{"formula": "Mg₂Rh₂B", "sg": "Cmce, #64", "xc": "r2SCAN", "magnetic moment [μB per atom]": 0.0}